Compound & Space group & Case & Method & Remark & Result \\
\hline
Mg2Cd2SeTe3 & C2 & As substituting for Te (site 2 of 3), 1 in 12 & PBEsol+SOC & doubtful: the moment doesn't fit the electron count, so bands are partly filled on this k-mesh & total magnetic moment per cell 0.601 μB; max. atomic spin moment ms 0.135 μB; maximum on-site orbital magnetic moment (absolute value) 0.010 μB \\
Co5 Fe3 & P3m1 & substitutional Au impurity at the Co site (Au_Co) (site 1 of 5), Au doping level: 20% & PBEsol+SOC & doubtful & total magnetic moment per cell 14.38 μB \\
Ba6Sr2Pd & Fm-3m & neutral Sr vacancy, 36-atom cell & r²SCAN+D3(BJ) & doubtful: the moment doesn't fit the electron count, so bands are partly filled on this k-mesh & total magnetic moment per cell 3.75 μB; max. atomic spin moment ms 0.122 μB \\
palmierite-type strontium orthovanadate & - & substitutional In impurity at the Sr site (In_Sr) (10-fold site), In doping level: 8.33% & DFT (PBEsol) & - & total magnetic moment per cell 1 μB; max. atomic spin moment ms 0.243 μB \\
Ag1 O21 Ti7 Zn6 & P1 & dopant pair: middle & PBEsol+U & - & total magnetic moment per cell 2 μB; max. atomic spin moment ms 0.625 μB \\
Al1 O6 Sr2 Zr1 & Fm-3m & substitutional Ti impurity at the Zr site (Ti_Zr), 1/4 substitution & DFT (r2SCAN) & doubtful & total magnetic moment per cell 3.409 μB \\
NaCl-type neodymium phosphide & - & substitutional Sc impurity at the Nd site (Sc_Nd), 1/16 substitution & DFT (r2SCAN) & - & total magnetic moment per cell 45.06 μB \\
C2 Li1 Lu1 O6 & R-3 & substitutional Zn impurity at the Li site (Zn_Li), 1/4 substitution & DFT (r2SCAN) & doubtful & total magnetic moment per cell 0.407 μB; max. atomic spin moment ms 0.019 μB \\
rhodium trifluoride (RhF3) & Fd-3m & substitutional O impurity at the F site (O_F), O doping level: 4.17% & DFT (PBEsol) & - & total magnetic moment per cell 1 μB; max. atomic spin moment ms 0.363 μB \\
BaMg2MnSe4 & Cmcm & neutral Kr interstitial, 32-atom cell & DFT (r2SCAN) & - & total magnetic moment per cell 0.000 μB; max. atomic spin moment ms 4.301 μB \\
CsNa2H2F & Immm & neutral Na vacancy, 30-atom cell & DFT (r2SCAN) & - & total magnetic moment per cell 0.995 μB; max. atomic spin moment ms 0.126 μB \\
Co1 O6 Ru1 Sr1 & P312 & neutral Ru self-interstitial (Ru_i), 27-atom host supercell & DFT (PBEsol) & - & total magnetic moment per cell 3.001 μB; max. atomic spin moment ms 1.190 μB \\
PtNi3O6 & R3 & neutral Pt-on-Ni antisite (site 3 of 3), 40-atom cell & DFT (r2SCAN) & - & total magnetic moment per cell 0.000 μB; max. atomic spin moment ms 1.652 μB \\
wolframite-type magnesium molybdate & - & substitutional Mn impurity at the Mo site (Mn_Mo), 1/4 substitution & mTASK & - & total magnetic moment per cell 1 μB; max. atomic spin moment ms 2.303 μB \\
Cs1 P2 S7 V1 & C2 & substitutional Ge impurity at the P site (Ge_P), 1/6 substitution & DFT (PBEsol) & - & total magnetic moment per cell 5 μB; max. atomic spin moment ms 1.507 μB \\
Pt3 Si5 Ti1 V1 & P3m1 & substitutional Ag impurity at the Pt site (Ag_Pt) (site 3 of 3), 1/9 substitution & DFT (PBEsol) & doubtful: two programs disagree under PBEsol & total magnetic moment per cell 0.524 μB \\
Rh3Pt & Pm-3m & Fe substituting for Rh, 1 in 24 & DFT (PBEsol) & doubtful & total magnetic moment per cell 1.417 μB \\
O6 Ta3 Ti1 & R-3 & substitutional Cl impurity at the O site (Cl_O) (4-fold site), 1/24 substitution & DFT (r2SCAN) & doubtful: two programs disagree under PBEsol & total magnetic moment per cell 1 μB \\
Pt2 S2 Se4 Zr1 & Cm & substitutional Sb impurity at the S site (Sb_S) (next to 1 Pt and 2 Zr), Sb doping level: 8.33% & rVV10 & doubtful & total magnetic moment per cell 0.249 μB; max. atomic spin moment ms 0.055 μB \\
antiferrodistortive strontium titanium oxide & - & substitutional H impurity at the O site (H_O) (6-fold site), 1/24 substitution & MS0 & doubtful: the moment doesn't fit the electron count, so bands are partly filled on this k-mesh & total magnetic moment per cell 0.648 μB; max. atomic spin moment ms 0.116 μB \\
Ca2 Fe1 La1 O6 & R-3 & neutral vacant Ca site (Va_Ca), 40-atom host supercell & DFT (r2SCAN) & not the ground state & total magnetic moment per cell 14 μB; max. atomic spin moment ms 2.514 μB \\
beta-YDS & - & substitutional Ag impurity at the Si site (Ag_Si), 1/6 substitution & DFT (r2SCAN) & - & total magnetic moment per cell 1 μB; max. atomic spin moment ms 0.324 μB \\
ordered Sr0.25Ca0.75SnO3 & Pm & substitutional In impurity at the Sn site (In_Sn) (site 2 of 2), 1/8 substitution & DFT (r2SCAN) & - & total magnetic moment per cell 1 μB; max. atomic spin moment ms 0.167 μB \\
lithium nitrate (LiNO3) & C2/c & substitutional F impurity at the O site (F_O), 1/18 substitution & DFT (PBEsol) & doubtful: it relaxed to a cell whose proportions differ from the given one's by over 8% & total magnetic moment per cell 1 μB; max. atomic spin moment ms 0.317 μB \\